Simulation summary

DFT-r2SCAN run on monoclinic La3S3Se2TeTl3 [Cm, monoclinic] finished: orientationally averaged electronic relative permittivity εr,∞ = 6.835, directionally averaged long-wavelength refractive index = 2.614
N12 run on NaScBi2O6 [R3], +3% biaxial strain in the (0001) plane, other dimensions held (remark: doubtful) finished: orientationally averaged electronic relative permittivity εr,∞ = 6.864, directionally averaged long-wavelength refractive index = 2.620
DFT-r2SCAN run on rhombohedral scandium bismuth sulfide ScBi3S6 [R-3, rhombohedral] finished: orientationally averaged electronic relative permittivity εr,∞ = 9.299, directionally averaged long-wavelength refractive index = 3.049, birefringence Δn (ne − no) = -0.191
DFT (LDA) run on rhombohedral O3SbY [R3m, rhombohedral] finished: orientationally averaged electronic relative permittivity εr,∞ = 3.966, directionally averaged long-wavelength refractive index = 1.991, birefringence Δn (ne − no) = -0.081
EV93 run on hexagonal rubidium scandium telluride RbScTe2 [P6_3/mmc, hexagonal], +1.6% biaxial strain in the (0001) plane finished: orientationally averaged electronic relative permittivity εr,∞ = 7.115, directionally averaged long-wavelength refractive index = 2.667
DFT-PBEsol run on Mg3CdS3Se [Cm] finished: orientationally averaged electronic relative permittivity εr,∞ = 4.762, directionally averaged long-wavelength refractive index = 2.182
DFT-r2SCAN run on rhombohedral strontium calcium titanium oxide SrCaTi2O6 [R3, rhombohedral] finished: orientationally averaged electronic relative permittivity εr,∞ = 4.342, directionally averaged long-wavelength refractive index = 2.084, birefringence Δn (ne − no) = -0.217
DFT-PBEsol run on trigonal Cl6GaGeRb [P312, trigonal] finished: orientationally averaged electronic relative permittivity εr,∞ = 3.180, directionally averaged long-wavelength refractive index = 1.783
DFT-PBEsol run on monoclinic Al2Ca3GaNbO14Si2 [C2, monoclinic] finished: orientationally averaged electronic relative permittivity εr,∞ = 3.489, directionally averaged long-wavelength refractive index = 1.868
DFT (LDA) run on cubic AgH6IrKNa [F-43m, cubic] finished: orientationally averaged electronic relative permittivity εr,∞ = 5.052, directionally averaged long-wavelength refractive index = 2.248, birefringence Δn (ne − no) = 0.000
N12 run on tetragonal beryllium cadmium sulfide BeCd4S5 [I-4, tetragonal] finished: orientationally averaged electronic relative permittivity εr,∞ = 5.671, directionally averaged long-wavelength refractive index = 2.381, birefringence Δn (ne − no) = 0.009
DFT-PBEsol run on monoclinic GeO8Si3 [P2, monoclinic] finished: orientationally averaged electronic relative permittivity εr,∞ = 3.778, directionally averaged long-wavelength refractive index = 1.944
DFT-PBEsol run on triclinic Br2ClI3KRbZr [P1, triclinic] finished: orientationally averaged electronic relative permittivity εr,∞ = 3.993, directionally averaged long-wavelength refractive index = 1.998
DFT-PBEsol run on CsRbN3I [P4212] finished: orientationally averaged electronic relative permittivity εr,∞ = 3.026, directionally averaged long-wavelength refractive index = 1.740, birefringence Δn (ne − no) = -0.129
DFT-PBEsol run on rhombohedral AlAs2Ga4P3 [R3m, rhombohedral], +3% biaxial strain in the (10-10) plane (remark: doubtful) finished: orientationally averaged electronic relative permittivity εr,∞ = 11.74, directionally averaged long-wavelength refractive index = 3.426
DFT (LDA) run on AgTeO [P1] (remark: doubtful) finished: orientationally averaged electronic relative permittivity εr,∞ = 11.43, directionally averaged long-wavelength refractive index = 3.381